DFT results

FeNiBP in Pm, monoclinic
functional: DFT-PBEsol
density of states within about 0.2 eV of the Fermi level: 0.590 states/eV per atom

TiTaNbC3 in P-3m1, trigonal, P-3m1 ordering, 0% unlike pairs
functional: SevenNet-l3i5 (machine-learned potential)
energy relative to the P3m1 order: 10.41 meV/atom

C49 HfSi2 in Cmcm
functional: MACE-MPA-0 (machine-learned potential)
formation energy: -0.6 eV per atom

PbCaNbSnO6 in F-43m, cubic
functional: rSCAN
density of states within about 0.2 eV of the Fermi level: 0.527 states/eV per atom